First-principles data

Crystal	Space group	Functional	Theoretical VBM-to-CBM gap of the insulating spin channel [eV]
monoclinic Tl₂U₂TiSe₆	#12	r²SCAN+rVV10	1.95
cubic Ba₂PuRuO₆	#225	DFT-r2SCAN	2.61
orthorhombic Li₂AmO₃	#65	DFT-r2SCAN	4.41
monoclinic TlCu₂ZrF₈	#12	r²SCAN+U	4.45